According to r2SCAN meta-GGA, the (331) surface of K2BiIrO6 (Fm-3m) has a surface energy γ of 0.42 J/m2. According to HSE06 hybrid DFT, Sr2CaWO6 (P21/c) has a lattice thermal conductivity (LTC) along the highest-LTC direction, HSE06-BTE, 300 K of 2.81 W/(m K). According to PBE0, Mg2Ti3O8 (P-1) has an ε∞ of 4.19, a frequency of the softest optical mode at the Brillouin-zone center of 122 cm^-1 and a top of the phonon spectrum at Γ with the LO–TO correction applied of 869 cm^-1. According to TASK, half-Heusler ZrNiGe (F-43m) has a theoretical difference between the minimum direct gap and the fundamental gap with the TASK functional of 0.65 eV. According to an index that was given by hand, orthorhombic NaTaO3 (Pnma) (gap: HSE06, wavelength: 193, period: 100, width: 30, height: 150) (remark: with an index that was given by hand) has a polarization extinction ratio (PER) of the wire grid at 193 nm of 53.4 dB, a wire-grid polarizer transmittance at 193 nm of 27 %, an optical constant n of the film at a wavelength of 193 nm of 2.22 and an Im(ñ) of the film at 193 nm of 1.19. According to Boltzmann equation in the hybrid HSE06, MgCdGe2P4 (I-4) has a κL,max/κL,min at 300 K (HSE06, BTE) of 1.06, a smallest eigenvalue of κ_lat (HSE06, phonon BTE, T = 300 K) of 14.13 W/(m K), a mean relative phonon linewidth at 300 K (HSE06) of 0.7 % and an average κL at 300 K (HSE06, BTE) of 14.65 W/(m K). At the r2SCAN+rVV10, from the optical spectrum level, K2HfTe2Cl (P63/mmc) shows a plasma frequency of the conduction electrons of 2.70 eV. According to HSE06 hybrid DFT, LiPtO(AsO4) (P-1) has a theoretical minimum vertical gap between the valence and conduction bands of 1.87 eV. According to r2SCAN meta-GGA, a Fe3Pt(101) slab (Immm) has a surface energy γ of 2.20 J/m2. According to HSE06 hybrid DFT, Lu2NiP2 (P6_3/mmc) has a theoretical bandgap energy of 0.00 eV. At the scattering in proportion to the density of states in r2SCAN with spin-orbit coupling level, c-Zr3N4 (I-43d) (temperature: 300, doping: 20) shows a Seebeck coefficient α with DOS-proportional scattering at an n-type carrier density of 10²⁰ cm⁻³ and 300 K of -56 μV K⁻¹ and a p-type Seebeck coefficient S (10²⁰ cm⁻³, 300 K, DOS-proportional scattering) of 101 μV K⁻¹. At the r2SCAN+rVV10 level, Pb4MgSeS4 (C2/m) shows a density ρ of 7.01 g/cm3, an energy relative to competing phases of 43 meV per atom and a cohesive energy of 3.76 eV atom⁻¹. According to HSE06 hybrid DFT, Ca3Cr2O8 (C2/c) (temperature: 300) (remark: without scattering by spins, k-mesh untested) has a lattice thermal conductivity (LTC) along the highest-LTC direction, HSE06-BTE, 300 K of 2.05 W/(m K), an average lattice thermal conductivity without isotope scattering at 300 K from the Boltzmann transport equation using HSE06 of 1.80 W/(m K), a lattice thermal conductivity κa at 300 K (Boltzmann transport, HSE06 hybrid functional) of 1.66 W/(m K), a HSE06 phonon thermal conductivity in the b direction at 300 K from Boltzmann transport theory of 1.78 W/(m K) and a c-axis lattice thermal conductivity at 300 K from the Boltzmann transport equation with HSE06 of 2.03 W/(m K). At the r2SCAN meta-GGA level, Sr2PbNbO6 (P2_1/c) shows a magnetization M of 0.00 μ_B/atom. According to r2SCAN meta-GGA, a ScNi2B2C(112) slab (I4/mmm) (no spin) has a WF of 4.47 eV. At the HSE06 hybrid DFT level, K3TlZn2Si2Te8 (P222) shows a theoretical band gap including spin-orbit coupling of 1.77 eV, a density ρ of 4.93 g/cm3 and an energy relative to competing phases of 10 meV per atom.